La8MgHf4O20 (space group Pm)
functional: r2SCAN + SOC
hole-band spin splitting: 9 meV
valence-band spin-splitting constant: 0.14 eV Å
spin splitting of the conduction band: 31 meV
k-linear conduction-band spin-splitting coefficient: 0.30 eV Å

cesium chloride (CsCl₃) (space group R3̄m, No. 166)
functional: r2SCAN+rVV10
electron band mass: 1.20 mₑ

C₄H₂O₃ (space group P2₁2₁2₁, No. 19)
functional: hybrid DFT (HSE06)
computed E_gap: 4.3 eV

C₇H₁₀AgClN₂O₄ (space group P1̄, No. 2)
functional: hybrid DFT (HSE06)
computed E_gap: 4.0 eV

calcium aluminum arsenide (CaAlAs) (space group Pnma, No. 62)
functional: DFT (r2SCAN)
ωp: 0.93 eV
Fermi velocity vF (rms): 3.52 ×10⁵ m/s
ρλ: 217 ×10⁻¹⁶ Ω m²
lowest plasma frequency ωp: 0.80 eV
maximum Drude plasma frequency: 1.12 eV
resistivity–mean free path product along the best axis: 155 ×10⁻¹⁶ Ω m²

zinc silicate (space group I4̄2d, No. 122)
functional: hybrid DFT (HSE06)
computed direct band gap: 4.81 eV
computed band-gap energy (incl. SOC): 4.74 eV
experiment: Zn2SiO4 (willemite, R-3): band gap = 5.4 eV

KPrSiSe4 (space group P21)
functional: r2SCAN+rVV10
electron density-of-states effective mass: 2.1 mₑ
conduction band effective density of states Nc at 300 K: 7.7e+19 cm^-3
energy distance from the lowest conduction band to the next: 0.42 eV
hole effective mass: 0.83 mₑ
hole density-of-states effective mass: 2.3 mₑ
valence band effective density of states Nv at 300 K: 8.7e+19 cm^-3

potassium strontium iridium oxide (KSrIrO₃) (space group C2/m, No. 12)
functional: DFT (r2SCAN)
closest Ir–O contact distance: 1.93 Å
closest Sr–O contact distance: 2.48 Å
closest K–O contact distance: 2.71 Å